DFT results

formula, space group, system, method, remark, result
tetragonal Ba₁₀CaLa, "I4/mmm, #139", "+2% biaxial strain in the (100) plane, other dimensions held", DFT-PBEsol, -, lowest zone-centre optic mode frequency (negative when imaginary) 24.57 cm⁻¹
tetragonal AgZn₂InO₄, "I4̄2m, #121", -, DFT-PBEsol, -, lowest zone-centre optic mode frequency (negative when imaginary) 36.44 cm⁻¹
orthorhombic WO₃, "Pbcn, #60", -1% uniaxial strain along [100], DFT-HSE06, -, lowest zone-centre optic mode frequency (negative when imaginary) 43.32 cm⁻¹
trigonal SrAl₂Si₂O₈, "P3̄, #147", -, MACE-MPA-0 (machine-learned potential), -, lowest zone-centre optic mode frequency (negative when imaginary) 103.7 cm⁻¹
In2Al3As3P2, R3m, -0.5% biaxial strain in the (0001) plane, DFT-PBEsol, -, lowest zone-centre optic mode frequency (negative when imaginary) 40.39 cm⁻¹; mean clamped-ion dielectric constant 10.16; orientationally averaged refractive index in the long-wavelength limit 3.188
orthorhombic Ag₂CdSiS₄, "Pmn2₁, #31", +3.6% shear strain between [010] and [100], PET-OMAD-S (machine-learned potential), -, lowest zone-centre optic mode frequency (negative when imaginary) 34.17 cm⁻¹
ScPb, Cmcm, -, DFT-HSE06, -, lowest zone-centre optic mode frequency (negative when imaginary) 35.91 cm⁻¹
monoclinic K₂SbBr₅, "C2, #5", -, MACE-MPA-0 (machine-learned potential), -, lowest zone-centre optic mode frequency (negative when imaginary) 23.35 cm⁻¹
rhombohedral HfS₂, "R3̄m, #166", -, vdW-DF, -, lowest zone-centre optic mode frequency (negative when imaginary) 130.4 cm⁻¹
monoclinic Bi₄Te₄SeS, "P2/m, #10", -, r²SCAN+rVV10, -, lowest zone-centre optic mode frequency (negative when imaginary) 35.86 cm⁻¹
orthorhombic CrMo₂Os₆Si₃, "Immm, #71", on the lattice of CrMo2Fe6Si3, DFT-r2SCAN, doubtful: it relaxed to a cell whose proportions differ from the given one's by over 8%, lowest zone-centre optic mode frequency (negative when imaginary) 96.87 cm⁻¹
trigonal Sn₃S₅Se, "P31m, #157", -, PET-OMAD-S+D3(BJ) (machine-learned potential), -, lowest zone-centre optic mode frequency (negative when imaginary) 61.29 cm⁻¹